Task: estimate the rigid-ion Morse (force field) result for rutile tin dioxide [P42/mnm, #136] ((001)-plane biaxial strain: -4.5%, cell clamped out of plane).
Answer: energy relative to the unstrained cell 84.25 meV/atom and mean in-plane stress, positive in tension -27.95 GPa

As measured, Li3Bi (Fm-3m) has a band gap of 0.7 eV (thermal gap).
Task: estimate the HSE06 result for cubic lithium bismuthide.
Answer: calculated band gap 0.75 eV